Simulation summary

crystal & case & functional & Zn-Cl distance (bond that the reaction forms) [Å] & Zn-Cl Mayer bond order (bond that the reaction forms) \\
\hline
product complex (PC) for the ligand exchange Al(C2H5)Cl2(g) + Zn(C2H5)2(g) → Al(C2H5)2Cl(g) + Zn(C2H5)Cl(g) & spin multiplicity 1 & ωB97X-D3(BJ) & 2.33 & 0.57 \\
the reactant complex of the gas-phase ligand exchange Co(tmeda)Cl2 + Zn(C2H5)2 → Co(tmeda)(C2H5)Cl + Zn(C2H5)Cl & quartet; tmeda: tetramethylethylenediamine & ωB97X-D3(BJ) & 2.89 & 0.13 \\